Computed values

wurtzite beryllia, Er replacing Be
functional: r²SCAN
N_unpaired (excluding 4f, q = +1): 0.0
N_unpaired (excluding 4f, q = 0): 1
N_unpaired (excluding 4f, q = -1): 0.0
N_unpaired (excluding 4f, q = -2): 1
N_unpaired (excluding 4f, q = -3): 0.0

hexagonal molybdenum ditelluride, Er replacing Mo
functional: r2SCAN+rVV10
remark: the spin is unsure
N_unpaired (excluding 4f, q = 0): 1
N_unpaired (excluding 4f, q = -1): 2
N_unpaired (excluding 4f, q = -2): 1
N_unpaired (excluding 4f, q = -3): 0.0